Simulation summary

- diamond cubic Si (Fd-3m), In on Si's site next to interstitial O, net spin 1 μB at charge 0 and 0 μB at charge -1: DD-r2SCAN (remark: the pair isn't bound at some charges; such values missed their lab check) vertical emission energy for radiative electron capture at charge state 0 0.45 eV, vertical hole photoionization energy of the defect in charge state 0 0.69 eV